Simulation summary

* Cr2Tl (I4/mmm): SevenNet-0 (machine-learned potential) (remark: without LO-TO splitting) highest zone-center phonon frequency 197 cm⁻¹
* AlIn4P5 (Imm2), at a pressure of 6 GPa: PBE lattice constant a 4.035 Å, lattice constant b 20.19 Å, lattice constant c 5.698 Å, density 4.588 g/cm³, mean distance to the nearest neighbour 2.434 Å, shortest distance from P to its first shell of neighbours 2.329 Å
* hafnium nitride bromide, 2D sheet, biaxially strained in plane by +1%: PBEsol mean distance to the nearest neighbour 2.329 Å, height between the outermost atoms 5.798 Å, shortest distance from N to its first shell of neighbours 2.130 Å, longest distance from N to its first shell of neighbours 2.142 Å
* theta-CuGa2 (P4/mmm), +4.5% biaxial strain in the (001) plane, other dimensions held: PBEsol density of states within about 0.2 eV of the Fermi level 0.310 states/eV per atom, mean Fermi velocity 10.33 10⁵ m/s, mean in-plane stress, positive in tension 6.923 GPa
* VLiCs2S4 (Fddd), uniaxially strained by +2.4% along [010], zero transverse strain: PBEsol mean distance to the nearest neighbour 2.523 Å, shortest distance from Cs to its first shell of neighbours 3.529 Å, longest distance from Cs to its first shell of neighbours 3.865 Å
* Al9Co2Eu (P6/mmm), uniaxial [1-100] strain of +4.5%: MACE-MPA-0 (machine-learned potential) energy relative to the unstrained cell 9.868 meV/atom, uniaxial stress, positive in tension 4.060 GPa
* HfS2, sheet, +1.5% uniaxial strain in its plane, at right angles to a shortest lattice vector: LDA computed smallest direct gap 1.759 eV
* PdZrS4 (P2/m): rVV10 shortest distance from Pd to its first shell of neighbours 2.464 Å, longest distance from Pd to its first shell of neighbours 2.492 Å